DFT-r2SCAN run on rock-salt MgO, interstitial P diffusion, q = -1 finished: migration barrier (in all three dimensions) = 1.27 eV